crystal & space group & method & remark & result \\
\hline
film of Sn(101) on Hf$_{2}$S(0001) & - & r2SCAN+rVV10 & - & work of separation 3.16 J/m²; shortest distance across 3.02 Å; contact potential -0.418 eV \\
tetragonal AlPa$_{3}$ & I4/mmm & DFT-r2SCAN & - & density 13.14 g/cm³; energy above competing phases 32 meV/atom; cohesive energy 5.81 eV/atom; states at Fermi level 1.59 per eV per atom \\
La(001) on YF3(111) (β-YF3 structure) & - & r2SCAN+rVV10 & - & spacing 1.88 Å \\
InF$_{3}$(0001) on an InSe(0001) [P6$_{3}$/mmc] substrate & - & r2SCAN+rVV10 with HSE06 band edges & - & valence offset (film less substrate) -4.49 eV; conduction offset (film less substrate) 0.821 eV \\
La$_{2}$Si$_{2}$O$_{7}$(011) on a ZnSiN$_{2}$(010) substrate & - & r2SCAN+rVV10 with HSE06 band edges & - & valence offset (film less substrate) -0.588 eV; conduction offset (film less substrate) 1.48 eV \\
Fm-3m RbBr(100) on P63mc CdS(11-20) & - & r2SCAN+rVV10 with HSE06 band edges & - & valence offset (film less substrate) -1.79 eV; conduction offset (film less substrate) 1.38 eV \\
ZrSi$_{2}$(001) contact to YCuS$_{2}$(101), coincidence cell 2 & - & r2SCAN+rVV10 with HSE06 band edges & this method failed a lab check: a barrier's change between two metals on one substrate & electron barrier 0.766 eV; hole barrier 1.89 eV \\
ZrNi$_{3}$(0001) contact to CdTe(111)B, coincidence cell 2 & - & r2SCAN+rVV10 with HSE06 band edges & this method failed a lab check: a barrier's change between two metals on one substrate & electron barrier 0.482 eV; hole barrier 0.809 eV \\
Au(111)/monolayer ZrSe$_{2}$ contact & - & r2SCAN+rVV10 with HSE06 band edges & this method failed a lab check: a barrier's change between two contacts, against spectra & electron barrier 0.255 eV; hole barrier 0.787 eV \\
Ag(100) contact to LiCl(100) & - & r2SCAN+rVV10 with HSE06 band edges & this method failed a lab check: a barrier's change between two metals on one substrate & electron barrier 3.75 eV; hole barrier 4.14 eV \\
SnSb$_{2}$Te$_{4}$(0001) on a CaF$_{2}$(111) substrate & - & r2SCAN+rVV10 with HSE06 band edges & - & valence offset (film less substrate) 4.81 eV; conduction offset (film less substrate) -4.46 eV \\
hexagonal OsZrGe & P$\bar{6}$2m & DFT-r2SCAN & - & smallest cell that fits diamond(001) within 2% 133 Å²; strain at the best simple match to diamond(001) 6.6 % \\
Mg(0001) contact to AlInP$_{2}$(112) [zincblende (110)] & - & r2SCAN+rVV10 with HSE06 band edges & this method failed a lab check: a barrier's change between two metals on one substrate & electron barrier 0.848 eV; hole barrier 1.34 eV \\
KYS$_{2}$(0001) on a NaYS$_{2}$(0001) substrate & - & r2SCAN+rVV10 with HSE06 band edges & - & valence offset (film less substrate) -0.00420 eV; conduction offset (film less substrate) 0.0660 eV \\
NaUN2 & R-3m & DFT-r2SCAN & - & net magnetic moment 0.00 μB per atom \\
Cmce Bi2TeO6(010) on I-42m Cu2WS4(001) & - & r2SCAN+rVV10 with HSE06 band edges & - & valence offset (film less substrate) -1.11 eV; conduction offset (film less substrate) -0.444 eV \\